First-principles data

DFT-PBEsol gives RhPd4Zn5 [P4/mmm] a density of states N(E) averaged over approximately EF ± 0.4 eV of 0.280 states/eV per atom.